Compound & Symmetry & Case & Theory & Result & measured \\
\hline
Cr$_8$GaTe$_{16}$ & P3m1 & - & r2SCAN+rVV10 & density 6.54 g/cm³; energy above competing phases 39 meV/atom; cohesive energy 3.29 eV/atom; states at Fermi level 0.36 per eV per atom & - \\
MgF2 & Pa-3 & - & DFT (r2SCAN) & density 3.44 g/cm³; energy above competing phases 57 meV/atom; cohesive energy 4.93 eV/atom & MgF2 (P42/mnm): density 3.2 g/cm³ (polycrystal, hot-pressed), cohesive energy 4.91 eV per atom (heats of formation) \\
In$_2$AgSc$_5$ & Cmmm & - & DFT (r2SCAN) & density 5.18 g/cm³; energy above competing phases 67 meV/atom; cohesive energy 3.83 eV/atom; states at Fermi level 0.64 per eV per atom & - \\
tin(IV) iodate & P$\bar{1}$ & - & r2SCAN+rVV10 & density 5.21 g/cm³; energy above competing phases 4 meV/atom; cohesive energy 3.14 eV/atom & - \\
Fe$_2$La$_3$Sb$_6$ & P2$_1$/m & - & DFT (r2SCAN) & density 6.92 g/cm³; energy above competing phases 50 meV/atom; cohesive energy 4.11 eV/atom; states at Fermi level 0.34 per eV per atom & - \\
CuHf15C6N10 & Im-3m & no spin & DFT (r2SCAN) & density 12.88 g/cm³; cohesive energy 7.51 eV/atom; states at Fermi level 0.251 per eV per atom & - \\
Zn$_3$Tl$_2$Se$_4$ & Ibam & - & DFT (r2SCAN) & density 6.62 g/cm³; cohesive energy 2.75 eV/atom & - \\
CuIrMg & Imma & - & DFT-PBEsol & density 10.42 g/cm³; energy above competing phases 51 meV/atom; states at Fermi level 0.90 per eV per atom & - \\
Al$_4$Cu$_4$TeS$_7$ & P1 & - & SCAN & density 3.85 g/cm³ & - \\
NiCs$_2$O$_2$ & I4/mmm & - & r2SCAN+rVV10 & density 4.65 g/cm³; energy above competing phases -28 meV/atom; cohesive energy 3.78 eV/atom & - \\
wurtzite Ge$_{0.5}$Si$_{0.5}$ & P6$_3$mc & - & DFT (r2SCAN) & density 3.93 g/cm³; cohesive energy 4.25 eV/atom & - \\
zinc tin phosphide & P$\bar{4}$m2 & - & r2SCAN+rVV10 & density 4.57 g/cm³; energy above competing phases -29 meV/atom; cohesive energy 3.32 eV/atom & ZnSnP2 (chalcopyrite, I-42d): density 4.53 g/cm³ (from lattice constants) \\
TiCrO$_4$ & Cmmm & - & DFT (r2SCAN) & density 4.54 g/cm³; energy above competing phases 53 meV/atom; cohesive energy 5.96 eV/atom; states at Fermi level 0.13 per eV per atom & - \\
ZrMgCu$_2$O$_4$ & P2/m & - & DFT (r2SCAN) & density 5.05 g/cm³; energy above competing phases 68 meV/atom; cohesive energy 5.59 eV/atom & - \\
Al$_{26}$YbB$_{54}$ & P6/mmm & - & DFT (r2SCAN) & density 3.49 g/cm³; cohesive energy 5.37 eV/atom; states at Fermi level 0.12 per eV per atom & - \\
Mg2Be17 & R-3m & - & DFT (r2SCAN) & density 1.89 g/cm³; energy above competing phases 57 meV/atom; cohesive energy 3.52 eV/atom; states at Fermi level 0.23 per eV per atom & - \\
Mn$_8$Sb$_{16}$O$_{33}$ & P1 & - & r2SCAN+U & density 5.29 g/cm³; energy above competing phases 34 meV/atom & - \\
Zn$_2$CdMgSe$_4$ & I$\bar{4}$2m & - & r2SCAN+rVV10 & density 4.90 g/cm³; energy above competing phases 22 meV/atom; cohesive energy 3.11 eV/atom & - \\
Ba2ScWO5N & I4mm & - & DFT (r2SCAN) & density 7.09 g/cm³; energy above competing phases -2 meV/atom; cohesive energy 6.39 eV/atom & - \\
MoTaSn$_{16}$Zr$_6$O$_{48}$ & P$\bar{3}$1m & - & DFT (r2SCAN) & density 6.64 g/cm³; energy above competing phases 117 meV/atom; cohesive energy 5.57 eV/atom & - \\
Pm31AsN30 & R-3 & - & DFT (r2SCAN) & density 7.92 g/cm³; energy above competing phases 37 meV/atom & - \\
platinum monogermanide & P6$_3$/mmc & - & DFT (r2SCAN) & density 12.98 g/cm³; energy above competing phases 33 meV/atom; cohesive energy 5.22 eV/atom; states at Fermi level 0.41 per eV per atom & - \\
HfGe & I4$_1$/amd & - & DFT (r2SCAN) & density 11.49 g/cm³; energy above competing phases 29 meV/atom; cohesive energy 5.78 eV/atom; states at Fermi level 0.32 per eV per atom & - \\
Sr3Y8PdF32 & Cm & - & DFT (r2SCAN) & density 4.66 g/cm³; energy above competing phases 55 meV/atom; cohesive energy 5.79 eV/atom & - \\
In$_2$Zr$_3$N$_2$ & R$\bar{3}$m & - & DFT (r2SCAN) & density 7.45 g/cm³; energy above competing phases 103 meV/atom; cohesive energy 5.68 eV/atom; states at Fermi level 0.63 per eV per atom & - \\
MoBi$_{16}$Sb$_{15}$Te$_{47}$I & Cm & - & r2SCAN+rVV10 & density 6.97 g/cm³; energy above competing phases 23 meV/atom; cohesive energy 2.79 eV/atom; states at Fermi level 0.16 per eV per atom & - \\
Rh$_4$Fe$_3$Li & Im$\bar{3}$m & - & DFT (r2SCAN) & density 9.29 g/cm³; energy above competing phases 23 meV/atom; cohesive energy 4.91 eV/atom; states at Fermi level 0.26 per eV per atom & - \\
ScRbTe$_2$ & R$\bar{3}$m & - & r2SCAN+rVV10 & density 4.75 g/cm³; energy above competing phases 9 meV/atom; cohesive energy 3.98 eV/atom & - \\
RhGeP & Pmn21 & - & DFT (r2SCAN) & density 7.25 g/cm³; energy above competing phases 55 meV/atom; cohesive energy 4.74 eV/atom; states at Fermi level 0.20 per eV per atom & - \\
NaNbMo2S6 & P-3 & - & r2SCAN+rVV10 & density 4.52 g/cm³; energy above competing phases 3 meV/atom; cohesive energy 5.01 eV/atom & - \\
Mo$_2$NbSi$_6$ & C222 & - & DFT (r2SCAN) & density 6.11 g/cm³; energy above competing phases 32 meV/atom; cohesive energy 5.54 eV/atom; states at Fermi level 0.25 per eV per atom & - \\
BeSr$_4$Sb$_2$Te$_2$ & Pccm & - & r2SCAN+rVV10 & density 4.80 g/cm³; energy above competing phases 19 meV/atom; cohesive energy 3.88 eV/atom & - \\